{"compound": "HfGeSe", "space_group": "P4/nmm", "method": "r2SCAN, for the best-conducting or the mean polarisation", "remark": "above a zero of ε1 at 1.14 eV that is too damped to count", "lowest plasmon energy ħω_p (highest-conductivity or averaged polarization) [eV]": 19.51}
{"compound": "Cu2HgSiTeS3", "space_group": "Cm, #8", "method": "strained cells' stresses (r2SCAN)", "longitudinal elastic modulus (AMSET input) [GPa]": 104}
{"compound": "Sc4Ni2InSi4", "space_group": "C2/m, #12", "method": "isotropic Eliashberg theory in r2SCAN", "r2SCAN superconducting transition temperature from isotropic Eliashberg theory including any spin-orbit correction [K]": 0.0}
{"compound": "LuMoO4", "space_group": "C2/c", "method": "Boltzmann equation in the hybrid HSE06", "wave-like tunneling fraction of κL at room temperature from the Boltzmann transport equation with HSE06 [%]": 6.00, "mode-averaged relative phonon linewidth ⟨Γ/ω⟩ (HSE06 + BTE, 300 K) [%]": 2.20}
{"compound": "Nb2Fe3Co(0001) surface", "space_group": "P6_3/mmc, #194", "method": "DFT-r2SCAN", "E_surf [J m⁻²]": 2.7}
{"compound": "hexagonal perovskite Ba5Nb4O15(0001) surface", "method": "r2SCAN+rVV10", "ionization potential [eV]": 5.1}
{"compound": "Sn4TeS3(-112) surface", "space_group": "P-1, #2", "method": "r2SCAN+rVV10", "E_surf [J m⁻²]": 0.3}
{"compound": "Ba2Cu3O5", "space_group": "Cmmm", "method": "r2SCAN+U", "theoretical bandgap [eV]": 1.1}
{"compound": "zircon-type YCrO4(100) surface", "method": "DFT-r2SCAN", "work function Φ [eV]": 5.1}
{"compound": "Nb9O21(AsO4)", "space_group": "I-4", "method": "DD-r2SCANH with spin-orbit coupling", "DD-r²SCANH Eg(min. direct) − Eg(fundamental) [eV]": 0.11}
{"compound": "Pr2W3O12", "space_group": "C2/c, #15", "method": "DFT-HSE06", "ρ [g/cc]": 6.68, "ΔE vs. competing phases [meV per atom]": -23, "experiment": "density = 6870 kg/m³"}
{"compound": "KGaSb4", "space_group": "Pnma", "method": "r2SCAN+rVV10", "phonon thermal conductivity κph in the direction where it is highest, from the Boltzmann equation with r2SCAN at room temperature [W/(m·K)]": 3.37}
{"compound": "K2Zr2O5", "space_group": "Pnna, #52", "method": "DFT-r2SCAN", "shear modulus [GPa]": 43, "E [GPa]": 110}
{"compound": "Nb4W2Mo3(10-12) surface", "space_group": "P-3m1, #164", "method": "DFT-r2SCAN", "E_surf [J m⁻²]": 3.3}
{"compound": "Sn2O(PO4)2", "space_group": "C2/m, #12", "method": "DD-r2SCANH with spin-orbit coupling", "DD-r²SCANH Eg(min. direct) − Eg(fundamental) [eV]": 0.11}
{"compound": "Y4AsS3", "space_group": "Pm-3m, #221", "system": "spin-orbit: if heavy", "method": "DFT-r2SCAN", "ρph(300 K) along the best-conducting direction (r2SCAN, SOC-corrected where applicable) [μΩ-cm]": 23.34, "ratio of worst-direction to best-direction resistivity in r2SCAN, after any SOC correction": 1.00, "electrical resistivity due to phonon scattering at 77 K in the Ziman approximation, using r2SCAN with any correction for spin-orbit interaction [μΩ-cm]": 3.85, "d ln ρe-ph/dT at room temperature (r2SCAN, SOC-corrected where applicable) [% per K]": 0.360, "Drude scattering time τ at room temperature [fs]": 6.74, "intraband plasma energy at the r2SCAN level [eV]": 5.58}
{"compound": "K3Y(BO3)2", "space_group": "Pnnm, #58", "method": "DFT-r2SCAN", "r2SCAN phonon thermal conductivity in the a direction at room temperature from Boltzmann transport theory [W/(m·K)]": 0.81, "b-axis lattice thermal conductivity at room temperature from the Boltzmann transport equation with r2SCAN [W/(m·K)]": 1.09, "c-axis lattice thermal conductivity at room temperature from the Boltzmann transport equation with r2SCAN [W/(m·K)]": 1.19, "cutoff MFP giving half of the total lattice thermal conductivity at room temperature by the BTE with the r2SCAN meta-GGA [nm]": 1.3, "isotope-pure κph at room temperature, averaged over directions (BTE, r2SCAN) [W/(m·K)]": 1.04, "proportion of heat-carrying phonon scattering due to four-phonon interactions in an r2SCAN BTE calculation at room temperature [%]": 35.5}
{"compound": "Nb2Ge", "space_group": "Pnma", "method": "G0W0@r2SCAN", "excited-electron lifetime at 2 eV from one-shot GW [fs]": 9.1, "electron λ_inel (2 eV, G₀W₀) [nm]": 2.4, "electron λ_inel (5 eV, G₀W₀) [nm]": 0.5, "G0W0 hole lifetime at 2 eV [fs]": 9.9, "G0W0 hole inelastic mean free path at 2 eV [nm]": 1.7}
{"compound": "SrCdBi2", "space_group": "I4/mmm", "method": "r2SCAN, with independent particles", "extinction coefficient k of the film at 248 nm": 2.57, "film RI at 248 nm": 1.20}
{"compound": "Fe2CoAl", "space_group": "Immm, #71", "method": "DFT-r2SCAN", "second-largest principal plasma energy ħω_p as a fraction of the largest": 0.96, "solar absorptance αs (flat surface) [%]": 39, "daylight transmittance at a film thickness of 200 nm [%]": 0.00, "negative of the ratio of the real to the imaginary part of the permittivity at 555 nm": 0.00, "reflectivity at 555 nm [%]": 49, "difference in %R between polarizations (λ = 555 nm) [points]": 5}
{"compound": "Si2Se3", "space_group": "Pnma, #62", "method": "r2SCAN+rVV10", "shear modulus [GPa]": 17, "E [GPa]": 42}
{"compound": "thortveitite-type Cd2As2O7", "space_group": "C2/m, #12", "method": "HSE06, on the structure from r2SCANh", "high-frequency dielectric constant (HSE06)": 3.20}
{"compound": "Ca3WO6", "space_group": "R-3, #148", "method": "DFT-r2SCAN", "shear modulus [GPa]": 53, "E [GPa]": 138}
{"compound": "wurtzite MgSe", "space_group": "P63mc", "method": "r2SCAN+rVV10", "remark": "without LO-TO splitting", "highest-frequency Γ mode without LO–TO splitting [1/cm]": 299}